[HSE06] orthorhombic Pb4S3Se(100) slab [Pmmn], slab thickness = 8.4 Å: ionization potential = 4.93 eV
[HSE06] Ca6Pt5Ag [Cmmm], (010) surface, 7.3 Å film: calculated VBM–CBM gap = 0.00 eV
[optB88-vdW] cubic Cu7Rh [Fm-3m], neutral interstitial H (H_i), supercell size: 32 atoms: density of states within about 0.4 eV of the Fermi energy = 0.417 states/eV per atom
[PBEsol] trigonal Sn6AuPt2(10-10) slab [P-31m], slab thickness = 5.8 Å: calculated VBM–CBM gap = 0.00 eV
[PET-OMAD-S (machine-learned potential)] cubic Cd7MgSi4 [P-43m]: E_f = 0.14 eV atom⁻¹
[r2SCAN+D3(BJ)-ATM+SOC] tetragonal GaRh2LaGe [I4mm], Sn-on-Ga substitution (Sn_Ga), site fraction 1/5: substitutional energy = 0.46 eV
[MACE-MPA-0 (machine-learned potential)] CuSbSe [Pnma] (remark: without LO-TO splitting): highest optical phonon frequency at Γ = 192 1/cm
[MACE-MPA-0 (machine-learned potential)] rhombohedral Zn5SSe3Te(11-20) slab [R3m], slab thickness = 6.0 Å: surface energy = 0.29 J m-2
[HSE06] monoclinic Zn8Cu3Ca3 [C2/m], neutral Zn monovacancy (V_Zn) (5-fold site), supercell size: 28 atoms: density of states within about 0.4 eV of the Fermi energy = 0.360 states/eV per atom
[HSE06] ZrCu2Si2 [I4/mmm], (100) surface, 7.4 Å film: calculated VBM–CBM gap = 0.00 eV
[LAK] orthorhombic TlK2Br3(001) slab [Immm], slab thickness = 13.9 Å: EA = 1.28 eV
[HISS] monoclinic Zn3BeSeTe3(010) slab [Cm], slab thickness = 4.1 Å: EA = 2.46 eV
[PBEsol] hexagonal PdCa3Ba(10-10) slab [P6_3/mmc], slab thickness = 7.0 Å: surface energy = 0.42 J m-2
[PBEsol] trigonal NiPt2Co3Si3 [P3m1]: atomic volume = 13.0 Å³/atom
[PBEsol] Ni7Al [I4/mmm], (100) surface, 7.0 Å film: density of states within about 0.2 eV of the Fermi energy = 1.495 states/eV per atom, near-EF spin polarization = -64.59 %, maximum site-projected spin moment = 0.633 μB
[PBEsol+DMFT] tetragonal Ga4Ag2VZr [P4mm]: maximum dynamically screened moment of a d shell in the paramagnetic state = 1.871 μB, largest instantaneous d-shell magnetic moment = 2.603 μB, quasiparticle mass enhancement 1/Z = 2.355